{"formula": "BiCaEu", "sg": "I4/mmm", "xc": "PBEsol", "density [g/cm³]": 6.968, "mean distance to the nearest neighbour [Å]": 3.244, "lattice constant a [Å]": 4.700, "lattice constant c [Å]": 17.31, "mean distance from the Eu site to its 8 nearest neighbours [Å]": 3.338}
{"formula": "LiInO2 (lithium indate)", "sg": "P-6m2", "xc": "PBE", "density [g/cm³]": 5.011, "mean distance to the nearest neighbour [Å]": 2.112, "lattice constant a [Å]": 3.731, "lattice constant c [Å]": 4.225, "mean distance from the In site to its 4 nearest neighbours [Å]": 2.134}